First-principles data

DFT (r2SCAN) predicts that the (1 0 0) face of PtN2 (platinum pernitride) (Pa-3, no. 205) has an electron work function of 4.86 eV.

rev-vdW-DF2 predicts that CaBi (P6_3/mmc, no. 194) has a formation energy from the elements of -0.82 eV atom⁻¹.

r2SCAN+U predicts that NbVO5 (P2_1/c, no. 14) has a calculated minimum vertical gap between the valence and conduction bands of 2.47 eV and a calculated SOC-corrected band gap of 2.46 eV.

DFT (r2SCAN) predicts that the (1 0 1) face of NdCrB4 (Pbam, no. 55) has an electron work function of 3.69 eV.

r2SCAN+rVV10 predicts that the (2 1 1) face of Ba4PtP2 (I-42d, no. 122) (remark: perhaps lowered by a distortion) has a surface energy σ of 0.69 J/m2.

DFT (r2SCAN) predicts that LuRhGe2 (Pnma, no. 62) has a magnetic moment per atom of 0.00 μB/atom.

r2SCAN+rVV10 gives the (1 0 2) face of Cs6Ta5ReOCl2F32 (P1, no. 1) (remark: perhaps lowered by a distortion) a surface energy σ of 0.18 J/m2.

DFT (r2SCAN) gives the (11-20) face of Y2In2Te3Se (R3m, no. 160) a surface energy σ of 0.54 J/m2.

DFT (r2SCAN) gives CoMoN2 (P6_3/mmc, no. 194) an elastic shear modulus of 145 GPa and an E-modulus of 370 GPa.

DFT (r2SCAN) gives Mg3Hf5N8 (R-3m, no. 166) a lowest plasma energy ħω_p over all polarisations of 4.70 eV, an ωp,mid/ωp,max (principal values) of 1, a total solar absorptance of a smooth, flat surface of 52 %, a T_vis (daylight, 200 nm thick film) of 35 %, a quasi-static Q_LSPR (−ε1/ε2) at 555 nm of 0.00 and a reflectivity at 555 nm of 4 %.

r2SCAN+rVV10 gives B4O3N2 (Fmm2, no. 42) an average volume per atom of 9.6 Å³ per atom.

DFT (r2SCAN) gives rock-salt calcium telluride (Fm-3m, no. 225) a D_calc of 4.29 g/cm³, an energy relative to competing phases of -1006 meV per atom and an atomization energy per atom of 4.10 eV atom⁻¹. Experiment gives it a density of 4.33 g/cm³ (B1) and a cohesive energy of 662 kJ/mol (heats of formation).

r2SCAN+rVV10 predicts that the (2 0 1) face of Ti6PbTe (Pm-3, no. 200) has a surface energy σ of 1.65 J/m2.

DFT (r2SCAN) gives the (110) surface of Cs8Te (I4/m) an electron work function of 1.86 eV.

DFT (r2SCAN) predicts that the (01-12) face of Na2Sr2N (P-3m1, no. 164) has a surface energy σ of 0.33 J/m2.

DFT (r2SCAN) predicts that Cu3NbTe2S2 (Cmm2) has an average volume per atom of 23.5 Å³ per atom.

r2SCAN+rVV10 predicts that the (1 0 0) face of SnSb2Te4 (P2/m, no. 10) has a valence band maximum below the vacuum level of 4.57 eV.

r2SCAN+U gives LaGdCuTiO6 (P21) (remark: the magnetic order is undecided) a magnetic moment per atom of 0.00 μB/atom.

AMSET, without screening, in r2SCAN with spin-orbit coupling gives Na2ZnPbSn4 (P1, no. 1) (temperature: 600, carriers: holes, doping: 19) a Seebeck coefficient calculated with AMSET at 600 K and a hole concentration of 10¹⁹ cm⁻³ of 335 μV/K.

DFT (r2SCAN) gives the (2 1 3) face of ScNi2B2C (scandium nickel borocarbide) (I4/mmm, no. 139) (NSP calculation) a surface energy σ of 2.13 J/m2.

DFT (r2SCAN) gives YBi2AlO6 (R3, no. 146) an average volume per atom of 13.5 Å³ per atom.

AMSET without the carriers' screening of phonons (r2SCAN's bands fitted to HSE06's, with spin-orbit coupling) predicts that MgCdSb4 (F222, no. 22) (temperature: 300, bands: hse06, carriers: holes, doping: 19) has a Seebeck coefficient calculated with AMSET at 300 K and a hole concentration of 10¹⁹ cm⁻³ of 329 μV/K.

DFT (PBEsol) gives Sc7O2N5 (C2/m, no. 12) (wavelength: 633, thickness: 10) an a* value of 4, a CIE b* of -31, a metric chroma (C*) of 31, a total solar absorptance of a smooth, flat surface of 47 %, a T_vis (daylight, 10 nm thick film) of 93 % and a width of the spectral range with hyperbolic behavior of 0.00 eV.

AMSET (on HSE06's bands) gives Cu2Se (Pca21) (wavelength: 980, thickness: 1500, diameter: 20, bias: 2, gap: HSE06, bands: hse06, electron mobility: 400) (remark: with an input set by hand) a hole drift mobility in the photodiode of 145.0 cm²/Vs.